Calculated properties

crystal  symmetry  system  functional  remark  result
the aqueous equilibrium [Ga(H2O)6]³⁺ + C6H12NO4⁻ ⇌ [Ga(C6H12NO4)(H2O)2]²⁺ + 4 H2O  -  ligand, in any protonation state: bicinate  r2SCAN-D4/SMD//B3LYP-D4 with no outer waters  the same calculation in ωB97M-V/SMD missed its lab check; the method's mean absolute error on like measurements is 10.1 log units  log10 K_assoc at T = 25 °C 23.1
surface-fluorinated monoclinic HfO2(001) bearing 7.6 bridging fluorine atoms per square nanometer  -  surface O atom (bonded to 2 Hf, and to B of the adsorbate; 0.2 Å below the adsorbate-free surface's top heavy atom) beside reacted B2H6 (rearranged), coverage 0.95 per nm²  HSE06 ΔSCF on r2SCAN+rVV10 geometries  its lab check passed, but had no case like this; one of several forms of this termination; the surface is metastable, as it has a lower form; other products may be lower  O 1s BE (vs. E_vac of the adsorbate-free surface, one-point calibration to experiment) 537.06 eV; ΔE_B(O 1s) relative to the substrate line 0.58 eV
amorphous InZnO_x (In/Zn = 1/3)  -  O atom (bonded to 1 In and 3 Zn; 2.44 Å from the defect) at interstitial H (charge -1; as a hydroxyl; nearest metals Zn at 2.4 Å, Zn at 2.4 Å, Zn at 2.7 Å, Zn at 2.8 Å and Zn at 2.9 Å)  LAK on r2SCAN geometries  such values missed their lab check; a learned potential made the glass; it may ionize in a larger cell; metals trap two of the electrons, and in HSE06 such forms are almost never as stable as charge +1; includes a lasting rearrangement of the glass  NQCC C_Q for ¹⁷O -3.01 MHz
V_O defect in the interface region of HfO2 on Ge(001)  -  1.1 Å into the amorphous HfO2 from interface 2, the lower (001) face of Ge against HfO2, at a site bonded to 1 Ge + 1 Hf  TASK  one site in one model; includes a wider rearrangement of the stack; a nearby site is lower; a lower state of another sort isn't counted; not converged with the cell's size; the same calculation in HSE06 missed its lab check  effective correlation energy U for defect charge q = -1 -0.57 eV
diffusive transport of titanium along the Cu(111)/TiN(111) coincidence interface (TiN terminated by N)  -  matched at 4:3 surface cells, rotated by 30°, TiN strained by -2.4% and -2.4%  GGA-PBEsol  the same calculation in r2SCAN missed its lab check; an idealized interface  Ti–V pair migration energy along [-101] (Cu sites) 1.83 eV; Ti–V pair migration energy along [1-21] (Cu sites) 1.83 eV
TiN(111), with a full layer of NH in the places of the next N  -  C atom (in C7H13N2Ti; bonded to H, 2 C and Ti; one of 5 alike) of the adsorbed product of the step N-Ti(C5H5)(NMe2)2* + NH3 → N-Ti(C5H5)(NH2)(NMe2)* + HNMe2 (earlier: TiCp(NMe2)3 binds at N-H and loses NMe2 as HNMe2), coverage 1.08 per nm²  RPBE ΔSCF on r2SCAN+rVV10 geometries  its lab check passed, but had no case like this; an idealized termination; the product may have lower forms; the hole is probably overscreened in this small cell; a charge-transfer final state, so the main line may lie higher  C 1s core-level binding energy relative to E_F (calibrated against one experimental peak) 285.39 eV
polar o-phase (Pca21) Hf0.5Zr0.5O2 (001) film with 8 layers of metal ions and vacuum on both sides  -  polar axis c, Hf and Zr in alternate planes, in-plane lattice relaxed, with areas as cut, bare, faces named by its polarization as cut  r2SCAN on r2SCAN+rVV10 geometries  not checked against measurements; the film left that phase as it relaxed, and what it became depends on the search  slab energy in excess of the bulk crystal divided by the total area of both surfaces 1.315 J/m2; ΔE vs. bulk monoclinic (P21/c) 326.7 meV per cation
O vacancy near the interface of a SiO2 layer on the polar faces of Al0.25Ga0.75N  -  1.1 Å into the amorphous SiO2 from interface 2, the N face, (000-1), of Al0.25Ga0.75N against SiO2, total charge +1, reaction: Si-H-Si → Si-Si + H on a nearby anion  HISS  one path at one site in one model; not checked against measurements  forward reaction barrier 2.98 eV; activation energy of the reverse reaction 1.70 eV; reaction energy (negative = exothermic) 1.28 eV
gaseous SeMe(NEt2)  -  name: (diethylamido)(methyl)selenium  binary-encounter-Bethe (BEB) theory on G0W0 levels//ωB97X-D3(BJ)  not checked against measurements  total electron-impact ionization cross section Q_ion(10 eV) 0.659 Å²; total electron-impact ionization cross section Q_ion(12 eV) 1.60 Å²; total electron-impact ionization cross section Q_ion(15 eV) 3.96 Å²; total electron-impact ionization cross section Q_ion(20 eV) 8.99 Å²; total electron-impact ionization cross section Q_ion(30 eV) 16.1 Å²; total electron-impact ionization cross section Q_ion(50 eV) 21.5 Å²
diamond (carbon)  -  nearest-neighbor H(i)–V(C) pair, net spin 0 μB at charge +1 and 1 μB at charge 0  HISS  may be a broken-symmetry spin state; such values missed their lab check  free-to-bound emission linewidth at 0 K (electron capture in charge state +1) 0.35 eV
amorphous InZnO_x (In/Zn = 1/1)  -  Zn atom (bonded to 4 O at 1.92 to 2.09 Å), defect-free, quenched sample 7  LAK on r2SCAN geometries  such values missed their lab check; a learned potential made the glass; the sign means little, as η is near 1  C_Q (e²qQ/h) of ⁶⁷Zn -22.6 MHz
β-phase Si3N4 (0001) surface with areal densities of 6.0 NH2/nm² and 6.0 NH/nm²  -  band of the bend of CH bonded to two C and Ru (the 4th highest in wavenumber of 4 such; 5 modes per cell) at the reacting site after the step N-H* + RuCp2 → N-Ru(C5H5)* + CpH, 1.5 nm² cell  r2SCAN+rVV10  the product may have lower forms  relative contribution of the named vibration to the band 76 %
amorphous GaZnO_x (Ga/Zn = 1/1)  -  O atom (bonded to 1 Ga and 3 Zn; 3.37 Å from the defect) at an O vacancy (charge 0; the missing O was bonded to 2 Ga and 1 Zn; nearest metals Zn at 1.5 Å, Ga at 1.6 Å, Ga at 2.5 Å, Zn at 3.0 Å and Ga at 3.3 Å)  HSE06 on r2SCAN geometries  such values missed their lab check; a learned potential made the glass; the sign means little, as η is near 1  NQCC C_Q for ¹⁷O 2.46 MHz
cubic MgZn3Se4  #215  point defect Cu(i), an ordered alloy, with the pure elements as reservoirs  rev-vdW-DF2 with HSE06 band edges  a lower state may be missing; not checked against measurements  formation energy (E_F = E_g/2) 1.12 eV; thermodynamically stable charge state at E_F = E_VBM + E_g/2 1 e
zinc-blende SiGe  -  point defect Ag(Si), an ordered alloy, charge +1, spin 1, about Cs symmetry, nucleus: Si with 4 Ge at 2.38 to 2.40 Å, 6.21 Å from the atom with the most spin, mean of 2 alike  PBEsol on HSE06 geometries  the isotropic part lacks core polarization  ²⁹Si isotropic hyperfine coupling constant -3.27 MHz; ²⁹Si dipolar hyperfine coupling T (A∥ = a_iso + 2T) -1.82 MHz
2H-aluminum nitride  -  nearest-neighbor Sc(Al)–Mg(Al) pair, charge 0, spin 1/2, about Cs symmetry  r2SCAN on HSE06 geometries  -  total spin population on the Al atoms -0.01 electrons; total spin population on the Mg atoms 0.02 electrons; total spin population on the N atoms 0.98 electrons; total spin population on the Sc atoms 0.01 electrons
SiH3CH3* dissociation to SiH2CH3* + H* over I-precovered (5.9 nm⁻²), Si-terminated C54-TiSi2(111)  -  1.36 nm² cell  harmonic transition-state theory on optB88-vdW//rev-vdW-DF2  the same calculation in rev-vdW-DF2 missed its lab check on clean surfaces' barriers; the surface itself rearranges; the layer has a lower arrangement that the search missed; the layer rearranges into a higher form than its reference, and a lower one may exist  300 °C reverse rate constant per site at unit coverages, log10(k/s⁻¹) 6.0
gas-phase reaction W(CH3)6 + HBr → W(CH3)5Br + CH4  -  -  ωB97X-D3(BJ)  -  reaction entropy ΔS_r (298 K, 1 bar) -4.8 J/(mol K); ZPE correction to ΔH_rxn 11.7 kJ mol⁻¹
HfSi(210) surface reaction CH3CH2C* → CH3CHC* + H* (Si-terminated slab, cell edges b < c < a)  -  -  harmonic transition-state theory on rev-vdW-DF2  this method missed its lab check on barriers  log10 k_f(200 °C) in s⁻¹ 8.4; log10 k_f(300 °C) in s⁻¹ 9.2; log10 k_f(400 °C) in s⁻¹ 9.7; 300 °C reverse rate constant per site at unit coverages, log10(k/s⁻¹) 9.3
α-quartz silicon dioxide  -  point defect Tc(Si), charge +1, spin 1, about C2 symmetry, nucleus: O with 2 Si at 1.60 to 1.62 Å, 3.53 Å from the atom with the most spin, mean of 2 alike  HSE  -  isotropic ¹⁷O hyperfine constant A_iso -0.59 MHz; A_dip(¹⁷O) (A∥ = A_iso + 2A_dip) -0.32 MHz; electric quadrupole interaction constant eQV_zz/h of O-17 -5.28 MHz; η 0.29; net spin within the atom's Voronoi cell 0.001 electrons; spin-up minus spin-down p occupation in the atom's PAW sphere 0.001 electrons
aqueous conversion of [Ru(C2O4)3]³⁻ (octahedral, doublet, ligand bound by 6 carboxyl O) to [Ru(C2O4)3(H2O)]³⁻ (octahedral, doublet, ligand bound by 5 carboxyl O)  -  balanced by liquid water; ligand, in any protonation state: oxalate  LC-ωPBE-D3(BJ)/SMD//B3LYP-D4 with no outer waters  not checked against measurements  standard Gibbs energy change at 25 °C 35.3 kJ mol⁻¹
Mg/Ta co-substituted GaN in the layered hexagonal phase, kept flat, with cation-site fractions of 8.33% and 4.17%, respectively  -  stress-free, one quasi-random Ga42Mg4Ta2N48 cell  HSE06 on r2SCAN+rVV10 geometries  this method missed its lab check  calculated band gap E_g (counting any defect levels) 2.7 eV
monoclinic IGZO  #10  nearest-neighbor O(i)–W(In) pair, with its cations ordered, on the In site with 6 O neighbours at a mean 2.19 Å, net spin 0 μB at charge +1 and 1 μB at charge 0, in a metastable form at charge +1  HISS  such values missed their lab check  structural relaxation energy of the q = +1 state from the atomic positions of the q = 0 state 1.10 eV; Huang–Rhys S of the final charge state +1 after a vertical transition at the geometry of charge state 0 29; accepting-mode phonon energy ħΩ for charge state +1, along the +1/0 configuration coordinate 33 meV; structural relaxation energy of the q = 0 state from the atomic positions of the q = +1 state 1.14 eV; Huang–Rhys S of the final charge state 0 after a vertical transition at the geometry of charge state +1 31; accepting-mode phonon energy ħΩ for charge state 0, along the +1/0 configuration coordinate 32 meV
O vacancy with added F near the Al2O3/Ge(001) interface  -  0.4 Å into the amorphous Al2O3 from interface 1, the upper (001) face of Ge against Al2O3  HSE  one site in one model; includes a wider rearrangement of the stack; not checked against measurements  energy of the passivation reaction with respect to free F2 molecules, for a Fermi level at the center of the Ge bandgap (negative values exothermic) -3.51 eV; HF passivation energy E_pass with 1/2 H2 evolved (E_F = E_v + E_g/2 of Ge, exothermic if negative) -0.61 eV